We ran rev-vdW-DF2//r2SCAN+rVV10 on the reaction N-SiH(NH2)2* + NH3 → N-Si(NH2)3* + H2 (co-reactant's ligand exchange; following N-H* + SiH2Cl2 → N-SiH2Cl* + HCl and then N-SiH2Cl* + NH3 → N-SiH2(NH2)* + HCl and then N-SiH2(NH2)* + NH3 → N-SiH(NH2)2* + H2; the grafted Si is bonded to one NH of the surface) on (0001) face of β-Si3N4 bearing 6.0 NH2 and 6.0 NH per 100 Å² (A_cell = 1.50 nm²) (remark: r2SCAN+rVV10 missed its lab check on barriers; a higher saddle may lie on the way) and found that its activation barrier (from the adsorbed state) is 1.60 eV, its transition-state energy (relative to the separated reactants) is 1.25 eV and its reverse barrier (from the adsorbed products) is 1.80 eV.